Simulation summary

## Pd2ZrAl in P63/mmc
r2SCAN results
size of the Zr NMR quadrupolar coupling C_Q: 32.7 MHz
frequency of the uppermost Zr NQR line: 9.80 MHz
main component V_zz of the EFG tensor at Al: 3.84 ×10²¹ V/m²
η_Q(Al): 0.00
size of the Al NMR quadrupolar coupling C_Q: 13.6 MHz
frequency of the uppermost Al NQR line: 4.08 MHz